{"formula": "MgCd3O4", "sg": "P-43m", "xc": "DFT (r2SCAN)", "single-crystal elastic constant C11 [GPa]": 125, "single-crystal elastic constant C12 [GPa]": 105, "single-crystal elastic constant C44 [GPa]": 37.5}
{"formula": "AgHg2InTe4", "sg": "I-42m, no. 121", "case": "at 300 K", "xc": "r2SCAN+rVV10", "100 × F_cubic/F_harmonic at classical thermal displacements": 26, "% of heat-carrying phonon scattering from 4ph processes": 41, "percentage of lattice thermal conductivity from wave-like tunnelling": 12}